Relaxed structures from a DFT study of the reaction Cu* + Ga(CH3)3(g) → [1 Ga in Cu's place, with 2 CH3 adsorbed]* + Cu(CH3)(g) at a top Cu atom (originally bonded to 1 O) on bare Cu2O(111)

They can include metastable forms and reference structures, such as a clean host or a free molecule. Learned potentials proposed many of the starting structures, and made any amorphous part.

A slab (C2Cu63GaH6O32), relaxed in r2SCAN+rVV10 with the first 48 atoms held:
104
Lattice="11.9648 0 0 -5.9824 10.3618 0 0 0 27.5" pbc="T T F"
O 3.5 1.739 6
O 9.482 1.739 6
O 0.509 6.92 6
O 6.491 6.92 6
Cu -1.04 2.603 6.627
Cu 4.942 2.603 6.627
Cu -4.031 7.784 6.627
Cu 1.951 7.784 6.627
Cu 3.378 0.077 6.687
Cu 9.361 0.077 6.687
Cu 2.124 2.662 6.716
Cu 8.107 2.662 6.716
Cu 0.387 5.258 6.687
Cu 6.369 5.258 6.687
Cu -0.867 7.843 6.716
Cu 5.116 7.843 6.716
O 0.505 3.472 7.111
O 6.487 3.472 7.111
O -2.486 8.653 7.111
O 3.496 8.653 7.111
Cu -2.011 4.684 7.224
Cu 3.971 4.684 7.224
Cu -5.002 9.865 7.224
Cu 0.98 9.865 7.224
O -0.15 0.395 8.472
O 5.833 0.395 8.472
O -3.141 5.576 8.472
O 2.841 5.576 8.472
Cu 0.05 3.676 8.914
Cu 6.032 3.676 8.914
Cu -2.941 8.857 8.914
Cu 3.041 8.857 8.914
Cu 1.334 1.229 9.211
Cu 4.325 1.218 9.158
Cu 7.316 1.229 9.211
Cu 10.307 1.218 9.158
Cu -1.658 6.41 9.211
Cu 1.334 6.399 9.158
Cu 4.325 6.41 9.211
Cu 7.316 6.399 9.158
Cu 2.772 3.872 9.252
Cu 8.754 3.872 9.252
Cu -0.219 9.053 9.252
Cu 5.763 9.053 9.252
O 2.842 2.11 9.836
O 8.824 2.11 9.836
O -0.149 7.291 9.836
O 5.833 7.291 9.836
O 5.559 3.872 10.686
O -0.265 3.982 10.719
O -3.18 9.066 10.742
O 2.78 8.883 10.769
Cu -0.162 2.197 11.242
Cu 5.686 2.129 11.327
Cu 4.106 4.812 11.344
Cu -3.28 7.296 11.289
Cu 4.292 9.82 11.337
Cu 7.051 4.75 11.357
Cu -1.818 4.762 11.374
Cu -1.67 9.923 11.383
Cu 1.32 9.852 11.4
Cu -4.655 9.957 11.412
Cu 1.213 4.818 11.491
Cu 2.603 2.363 11.649
Cu 8.559 2.242 11.657
Cu 2.779 7.24 11.697
Cu -0.125 7.354 11.673
Cu 5.823 7.443 11.673
O -0.215 0.45 11.921
O 5.816 0.42 12.029
O 8.584 5.555 11.978
O 2.719 5.479 12.425
Cu 10.751 1.272 13.292
O 8.117 2.454 13.453
O 2.339 2.715 13.476
Cu 6.507 3.385 13.478
O -0.18 7.492 13.518
O 5.908 7.574 13.524
Cu -3.013 6.438 13.621
Cu 0.502 3.156 13.725
Cu 8.471 0.668 13.835
Cu 2.747 0.892 13.752
Cu 5.588 5.777 13.754
Cu -4.475 8.482 13.801
Cu -1.709 8.485 13.823
Cu 1.35 8.494 13.779
Cu 4.323 8.521 13.757
Cu 5.64 0.48 13.91
Cu 9.66 3.297 13.949
Cu -0.621 5.742 13.886
Ga 2.987 4.452 14.028
O 4.853 4.109 14.153
O -3.102 9.527 14.316
O 2.833 9.344 14.363
O -0.829 4.084 14.564
Cu 4.937 2.394 14.995
H 1.816 6.195 15.44
C 2.287 5.235 15.668
C 5.406 0.697 15.906
H 1.547 4.588 16.139
H -1.226 10.192 16.051
H 6.423 0.478 16.242
H 3.113 5.41 16.36
H 5.024 1.43 16.663

A slab (C2Cu63GaH6O32), relaxed in r2SCAN+rVV10 with the first 48 atoms held:
104
Lattice="11.9648 0 0 -5.9824 10.3618 0 0 0 27.5" pbc="T T F"
O 3.5 1.739 6
O 9.482 1.739 6
O 0.509 6.92 6
O 6.491 6.92 6
Cu -1.04 2.603 6.627
Cu 4.942 2.603 6.627
Cu -4.031 7.784 6.627
Cu 1.951 7.784 6.627
Cu 3.378 0.077 6.687
Cu 9.361 0.077 6.687
Cu 2.124 2.662 6.716
Cu 8.107 2.662 6.716
Cu 0.387 5.258 6.687
Cu 6.369 5.258 6.687
Cu -0.867 7.843 6.716
Cu 5.116 7.843 6.716
O 0.505 3.472 7.111
O 6.487 3.472 7.111
O -2.486 8.653 7.111
O 3.496 8.653 7.111
Cu -2.011 4.684 7.224
Cu 3.971 4.684 7.224
Cu -5.002 9.865 7.224
Cu 0.98 9.865 7.224
O -0.15 0.395 8.472
O 5.833 0.395 8.472
O -3.141 5.576 8.472
O 2.841 5.576 8.472
Cu 0.05 3.676 8.914
Cu 6.032 3.676 8.914
Cu -2.941 8.857 8.914
Cu 3.041 8.857 8.914
Cu 1.334 1.229 9.211
Cu 4.325 1.218 9.158
Cu 7.316 1.229 9.211
Cu 10.307 1.218 9.158
Cu -1.658 6.41 9.211
Cu 1.334 6.399 9.158
Cu 4.325 6.41 9.211
Cu 7.316 6.399 9.158
Cu 2.772 3.872 9.252
Cu 8.754 3.872 9.252
Cu -0.219 9.053 9.252
Cu 5.763 9.053 9.252
O 2.842 2.11 9.836
O 8.824 2.11 9.836
O -0.149 7.291 9.836
O 5.833 7.291 9.836
O 5.562 3.873 10.687
O -0.265 3.981 10.72
O -3.183 9.067 10.742
O 2.775 8.883 10.768
Cu -0.166 2.196 11.248
Cu 5.686 2.13 11.327
Cu 4.109 4.811 11.347
Cu -3.276 7.297 11.29
Cu 4.286 9.821 11.339
Cu -1.816 4.762 11.375
Cu 7.052 4.754 11.358
Cu -1.674 9.925 11.383
Cu 1.316 9.852 11.399
Cu -4.66 9.956 11.411
Cu 1.215 4.817 11.49
Cu 2.602 2.366 11.648
Cu 8.561 2.238 11.658
Cu 2.778 7.238 11.693
Cu -0.133 7.352 11.673
Cu 5.82 7.444 11.673
O -0.22 0.448 11.924
O 5.813 0.42 12.028
O 8.587 5.556 11.979
O 2.721 5.48 12.425
Cu 10.748 1.266 13.299
O 8.116 2.449 13.453
O 2.337 2.718 13.475
Cu 6.511 3.391 13.478
O -0.193 7.489 13.518
O 5.901 7.58 13.523
Cu -3.031 6.441 13.626
Cu 0.498 3.156 13.724
Cu 5.589 5.78 13.748
Cu 8.465 0.663 13.836
Cu 2.746 0.896 13.753
Cu -4.483 8.488 13.803
Cu -1.719 8.486 13.822
Cu 1.336 8.492 13.781
Cu 4.314 8.524 13.759
Cu 5.637 0.478 13.91
Cu 9.658 3.294 13.95
Cu -0.632 5.738 13.886
Ga 2.986 4.454 14.029
O 4.855 4.112 14.153
O -3.109 9.531 14.318
O 2.821 9.338 14.366
O -0.832 4.081 14.566
Cu 4.937 2.396 14.99
H 1.894 6.239 15.445
C 2.287 5.243 15.666
C 5.4 0.698 15.905
H -1.229 10.191 16.046
H 1.487 4.64 16.096
H 6.416 0.485 16.246
H 3.098 5.343 16.389
H 5.009 1.43 16.659

A slab (C2Cu63GaH6O32), relaxed in r2SCAN+rVV10 with the first 48 atoms held:
104
Lattice="11.9648 0 0 -5.9824 10.3618 0 0 0 27.5" pbc="T T F"
O 3.5 1.739 6
O 9.482 1.739 6
O 0.509 6.92 6
O 6.491 6.92 6
Cu -1.04 2.603 6.627
Cu 4.942 2.603 6.627
Cu -4.031 7.784 6.627
Cu 1.951 7.784 6.627
Cu 3.378 0.077 6.687
Cu 9.361 0.077 6.687
Cu 2.124 2.662 6.716
Cu 8.107 2.662 6.716
Cu 0.387 5.258 6.687
Cu 6.369 5.258 6.687
Cu -0.867 7.843 6.716
Cu 5.116 7.843 6.716
O 0.505 3.472 7.111
O 6.487 3.472 7.111
O -2.486 8.653 7.111
O 3.496 8.653 7.111
Cu -2.011 4.684 7.224
Cu 3.971 4.684 7.224
Cu -5.002 9.865 7.224
Cu 0.98 9.865 7.224
O -0.15 0.395 8.472
O 5.833 0.395 8.472
O -3.141 5.576 8.472
O 2.841 5.576 8.472
Cu 0.05 3.676 8.914
Cu 6.032 3.676 8.914
Cu -2.941 8.857 8.914
Cu 3.041 8.857 8.914
Cu 1.334 1.229 9.211
Cu 4.325 1.218 9.158
Cu 7.316 1.229 9.211
Cu 10.307 1.218 9.158
Cu -1.658 6.41 9.211
Cu 1.334 6.399 9.158
Cu 4.325 6.41 9.211
Cu 7.316 6.399 9.158
Cu 2.772 3.872 9.252
Cu 8.754 3.872 9.252
Cu -0.219 9.053 9.252
Cu 5.763 9.053 9.252
O 2.842 2.11 9.836
O 8.824 2.11 9.836
O -0.149 7.291 9.836
O 5.833 7.291 9.836
O 5.562 3.874 10.687
O -0.265 3.981 10.719
O -3.184 9.067 10.741
O 2.776 8.884 10.768
Cu -0.166 2.196 11.247
Cu 5.686 2.131 11.326
Cu 4.109 4.812 11.347
Cu -3.278 7.297 11.29
Cu 4.287 9.82 11.34
Cu -1.815 4.764 11.376
Cu 7.054 4.753 11.356
Cu -1.674 9.924 11.382
Cu 1.316 9.853 11.398
Cu -4.66 9.958 11.412
Cu 1.215 4.817 11.488
Cu 2.6 2.366 11.648
Cu 8.56 2.238 11.658
Cu 2.778 7.239 11.693
Cu -0.135 7.353 11.673
Cu 5.82 7.443 11.673
O -0.22 0.448 11.925
O 5.813 0.421 12.027
O 8.587 5.556 11.981
O 2.72 5.48 12.423
Cu 10.746 1.27 13.297
O 8.115 2.45 13.453
O 2.334 2.72 13.474
Cu 6.509 3.39 13.478
O -0.195 7.491 13.517
O 5.902 7.578 13.524
Cu -3.031 6.443 13.627
Cu 0.495 3.158 13.723
Cu 8.465 0.664 13.835
Cu 2.744 0.899 13.754
Cu 5.586 5.78 13.752
Cu -4.483 8.489 13.804
Cu -1.721 8.489 13.82
Cu 1.335 8.492 13.78
Cu 4.314 8.521 13.758
Cu 5.64 0.477 13.909
Cu 9.657 3.295 13.95
Cu -0.63 5.74 13.886
Ga 2.983 4.456 14.029
O 4.852 4.112 14.153
O -3.11 9.534 14.317
O 2.821 9.338 14.364
O -0.834 4.083 14.566
Cu 4.932 2.393 14.985
H 1.963 6.271 15.456
C 2.289 5.248 15.666
C 5.401 0.699 15.903
H -1.214 10.181 16.041
H 1.443 4.686 16.061
H 6.418 0.502 16.253
H 3.085 5.283 16.412
H 4.99 1.423 16.653

A slab (C2Cu63GaH6O32), relaxed in r2SCAN+rVV10 with the first 48 atoms held:
104
Lattice="11.9648 0 0 -5.9824 10.3618 0 0 0 27.5" pbc="T T F"
O 3.5 1.739 6
O 9.482 1.739 6
O 0.509 6.92 6
O 6.491 6.92 6
Cu -1.04 2.603 6.627
Cu 4.942 2.603 6.627
Cu -4.031 7.784 6.627
Cu 1.951 7.784 6.627
Cu 3.378 0.077 6.687
Cu 9.361 0.077 6.687
Cu 2.124 2.662 6.716
Cu 8.107 2.662 6.716
Cu 0.387 5.258 6.687
Cu 6.369 5.258 6.687
Cu -0.867 7.843 6.716
Cu 5.116 7.843 6.716
O 0.505 3.472 7.111
O 6.487 3.472 7.111
O -2.486 8.653 7.111
O 3.496 8.653 7.111
Cu -2.011 4.684 7.224
Cu 3.971 4.684 7.224
Cu -5.002 9.865 7.224
Cu 0.98 9.865 7.224
O -0.15 0.395 8.472
O 5.833 0.395 8.472
O -3.141 5.576 8.472
O 2.841 5.576 8.472
Cu 0.05 3.676 8.914
Cu 6.032 3.676 8.914
Cu -2.941 8.857 8.914
Cu 3.041 8.857 8.914
Cu 1.334 1.229 9.211
Cu 4.325 1.218 9.158
Cu 7.316 1.229 9.211
Cu 10.307 1.218 9.158
Cu -1.658 6.41 9.211
Cu 1.334 6.399 9.158
Cu 4.325 6.41 9.211
Cu 7.316 6.399 9.158
Cu 2.772 3.872 9.252
Cu 8.754 3.872 9.252
Cu -0.219 9.053 9.252
Cu 5.763 9.053 9.252
O 2.842 2.11 9.836
O 8.824 2.11 9.836
O -0.149 7.291 9.836
O 5.833 7.291 9.836
O -0.27 3.86 10.741
O 5.629 3.902 10.718
O 2.714 9.04 10.74
O -3.144 8.964 10.752
Cu -0.197 2.106 11.344
Cu 4.27 9.86 11.338
Cu 5.681 2.187 11.414
Cu 7.144 4.72 11.403
Cu 4.155 4.771 11.433
Cu -4.628 9.833 11.439
Cu -1.692 9.887 11.448
Cu -1.766 4.689 11.465
Cu 1.208 4.731 11.453
Cu -3.206 7.251 11.458
Cu 2.702 7.335 11.474
Cu 1.254 9.934 11.46
Cu 2.617 2.063 11.652
Cu 8.648 2.168 11.66
Cu -0.138 7.241 11.658
Cu 5.72 7.442 11.656
O -0.175 0.35 11.956
O 5.748 0.469 12.087
O 8.667 5.516 12.085
O 2.679 5.614 12.183
Cu 10.818 0.894 13.484
O 2.433 2.044 13.475
O 8.312 2.356 13.461
O -0.081 7.195 13.484
O 5.627 7.586 13.48
Cu 2.765 0.265 13.76
Cu 3.945 3.033 13.806
Cu 5.532 5.778 13.798
Cu -1.639 8.098 13.803
Cu -4.629 8.188 13.766
Cu 5.566 0.801 13.93
Cu 0.837 2.847 13.9
Cu 6.754 3.244 13.863
Cu -0.29 5.414 13.894
Cu 8.254 5.499 13.92
Cu 1.357 8.27 13.892
Cu 4.138 8.574 13.899
Cu 8.47 0.604 13.993
Cu 9.912 3.088 13.992
Ga 2.639 5.624 14.175
O 5.259 4.105 14.412
O -3.108 8.937 14.356
O -0.527 3.779 14.603
O 2.651 9.298 14.6
C 5.476 0.972 15.813
C 8.021 5.492 15.797
H 6.998 5.71 16.115
H 4.612 0.394 16.158
H 6.383 0.529 16.238
H 5.383 2 16.167
H 8.314 4.529 16.225
H -3.277 6.269 16.186

A slab (C2Cu63GaH6O32), relaxed in r2SCAN+rVV10 with the first 48 atoms held:
104
Lattice="11.9648 0 0 -5.9824 10.3618 0 0 0 27.5" pbc="T T F"
O 3.5 1.739 6
O 9.482 1.739 6
O 0.509 6.92 6
O 6.491 6.92 6
Cu -1.04 2.603 6.627
Cu 4.942 2.603 6.627
Cu -4.031 7.784 6.627
Cu 1.951 7.784 6.627
Cu 3.378 0.077 6.687
Cu 9.361 0.077 6.687
Cu 2.124 2.662 6.716
Cu 8.107 2.662 6.716
Cu 0.387 5.258 6.687
Cu 6.369 5.258 6.687
Cu -0.867 7.843 6.716
Cu 5.116 7.843 6.716
O 0.505 3.472 7.111
O 6.487 3.472 7.111
O -2.486 8.653 7.111
O 3.496 8.653 7.111
Cu -2.011 4.684 7.224
Cu 3.971 4.684 7.224
Cu -5.002 9.865 7.224
Cu 0.98 9.865 7.224
O -0.15 0.395 8.472
O 5.833 0.395 8.472
O -3.141 5.576 8.472
O 2.841 5.576 8.472
Cu 0.05 3.676 8.914
Cu 6.032 3.676 8.914
Cu -2.941 8.857 8.914
Cu 3.041 8.857 8.914
Cu 1.334 1.229 9.211
Cu 4.325 1.218 9.158
Cu 7.316 1.229 9.211
Cu 10.307 1.218 9.158
Cu -1.658 6.41 9.211
Cu 1.334 6.399 9.158
Cu 4.325 6.41 9.211
Cu 7.316 6.399 9.158
Cu 2.772 3.872 9.252
Cu 8.754 3.872 9.252
Cu -0.219 9.053 9.252
Cu 5.763 9.053 9.252
O 2.842 2.11 9.836
O 8.824 2.11 9.836
O -0.149 7.291 9.836
O 5.833 7.291 9.836
O -0.272 3.858 10.74
O 5.63 3.903 10.716
O 2.719 9.04 10.741
O -3.14 8.96 10.755
Cu -0.185 2.105 11.346
Cu 4.28 9.855 11.334
Cu 5.682 2.19 11.423
Cu 7.147 4.721 11.404
Cu 4.159 4.77 11.436
Cu -4.622 9.828 11.437
Cu -1.687 9.883 11.446
Cu -1.764 4.693 11.467
Cu 1.21 4.728 11.45
Cu -3.203 7.247 11.459
Cu 2.708 7.33 11.467
Cu 1.254 9.925 11.459
Cu 2.626 2.059 11.652
Cu 8.619 2.189 11.657
Cu -0.124 7.23 11.658
Cu 5.718 7.44 11.657
O -0.165 0.347 11.955
O 5.751 0.467 12.087
O 8.669 5.515 12.097
O 2.68 5.611 12.184
Cu 10.804 0.886 13.47
O 2.449 2.002 13.477
O 8.296 2.371 13.463
O -0.041 7.171 13.484
O 5.64 7.612 13.483
Cu 2.835 0.229 13.772
Cu 3.954 3.015 13.791
Cu 6.751 3.29 13.828
Cu 5.523 5.799 13.799
Cu -1.602 8.071 13.804
Cu -4.593 8.161 13.769
Cu 5.47 0.697 13.935
Cu 0.844 2.807 13.874
Cu -0.26 5.383 13.874
Cu 8.243 5.592 13.932
Cu 1.379 8.275 13.883
Cu 4.149 8.612 13.886
Cu 8.456 0.62 13.985
Cu 9.912 3.084 13.969
Ga 2.628 5.638 14.174
O 5.247 4.117 14.387
O -3.073 8.899 14.374
O -0.516 3.749 14.582
O 2.657 9.319 14.602
C 5.316 0.837 15.816
C 8.01 5.654 15.809
H 6.981 5.829 16.132
H 4.478 0.234 16.176
H 6.244 0.428 16.232
H 5.196 1.867 16.16
H 8.348 4.706 16.239
H -3.32 6.464 16.18
